DFT results

Calculations on Mn$_{2}$NSe (No. 63) with DFT (r2SCAN) yield an elastic shear modulus of 20 GPa and an E of 50 GPa.